## Br6 Mg2 Ni1 (space group #12), free-standing 2D crystal, 1-layer-thick film
r2SCAN+rVV10 results
magnetic moment: 0.22 μ_B/atom

## MgTiCuIn, (110) film, about 11 Å thick, with Sn for the outermost In
r²SCAN results
magnetic moment: 0.26 μ_B/atom

## Co2 Ni9 Pt1 (space group #164)
HSE06 results
magnetic moment: 1.06 μ_B/atom

## In1 Ir2 U2 (space group #127), (1 0 0) face, film thickness 3.8 Å
PBEsol results
magnetic moment: 0.79 μ_B/atom

## GdPd2Si2 (space group Fmmm)
PBEsol+SOC results
magnetic moment: 1.40 μ_B/atom

## alpha-Sr₂VO₄ (space group #139), (1 0 0) face, film thickness 7.6 Å
PBEsol results
magnetic moment: 0.10 μ_B/atom

## Mn1 N1 Sc3 (space group #167)
MVS results
magnetic moment: 0.92 μ_B/atom

## Hf1 Mo1 O4 (space group #141), (1 1 0) face, film thickness 7.0 Å
PBEsol results
remark: doubtful: two programs disagree under PBEsol
magnetic moment: 0.33 μ_B/atom

## HfZrRuCo (space group F-43m), (110) surface, 9.0 Å film
PBEsol results
magnetic moment: 0.00 μ_B/atom

## C1 Co1 Er1 (space group #131)
PBEsol results
magnetic moment: 1.05 μ_B/atom

## PtNi3 (space group R-3m), (10-10) surface, 6.8 Å film
r2SCAN+rVV10 results
magnetic moment: 0.73 μ_B/atom

## Co3 Ge1 Ni1 Si1 (space group #31)
HSE06 results
magnetic moment: 0.63 μ_B/atom